compound & symmetry & case & method & result \\
\hline
orthorhombic Al3MoNb12 & Pmmm & substitutional gallium impurity at the aluminum site (Ga_Al) (site 1 of 2), 1 out of 6 & HSE06 hybrid DFT & average DOS within approximately ±0.4 eV of the Fermi level 0.754 states/eV per atom \\
rhombohedral AcFBrI & R3m & 2D sheet, 2-layer-thick film & rVV10 & cleaving energy 0.26 J/m^2 \\